Calculated properties

PbHSe (P21/c) | r2SCAN+rVV10 | mh* (∥ b): 0.16 m_0 | mh* along c: 0.16 m_0
AgGa7Al3 (P3m1) | r2SCAN | number of electrons in occupied 3p states per Al atom: 2.0 | DOS-weighted average of E − EF over occupied Al 3p states: -4.29 eV